First-principles data

Formula & Space group & Theory & Remark & E_form [eV atom⁻¹] \\
\hline
AuSbTeSe & R3m & PET-OMAD-S (machine-learned potential) & - & -0.08 \\
orthorhombic MgSiN2 & Pna21 & PBE & doubtful: it includes the strain energy of another functional's geometry & -1.12 \\